low-cristobalite SiO2 (101) facet carrying trimethylsilyloxy groups at 2.4/nm² and OH at 2.4/nm², Nb atom (bonded to 5 Cl, and to O of the surface) of intact adsorbed NbCl5, coverage 0.61 per nm² by HSE06 ΔSCF on r2SCAN+rVV10 geometries (remark: not checked against measurements; one of several forms of this termination; less sure, as electrons probably drifted into a level that the hole pulls down; less sure for a transition metal in a compound) → core-level Nb 3d5/2 binding-energy shift (relative to Nb bonded to 5 Cl in gaseous NbCl5) -1.61 eV
clean NiSi(010) (Pnma setting, b the shortest axis), Nb atom (in Cl3Nb; bonded to 3 Cl, and to 4 Si and 4 Ni of the surface) of reacted NbCl5 (split into Cl3Nb (on Ni and Si), Cl (on Si) and Cl (on Ni and Si)), coverage 0.89 per nm² by r2SCAN ΔSCF on r2SCAN+rVV10 geometries (remark: not checked against measurements; the thin slab distorts; the surface is metastable, as it has a lower form; other products may be lower; less sure for a transition metal in a compound) → core-level Nb 3d5/2 binding-energy shift (relative to Nb bonded to 5 Cl in gaseous NbCl5, after adding the adsorbate-free surface's work function) -6.42 eV, initial-state part of the Nb 3d5/2 shift (relative to Nb bonded to 5 Cl in gaseous NbCl5, after adding the adsorbate-free surface's work function) -3.09 eV, final-state (screening) part of the Nb 3d5/2 shift (relative to Nb bonded to 5 Cl in gaseous NbCl5, after adding the adsorbate-free surface's work function) -3.33 eV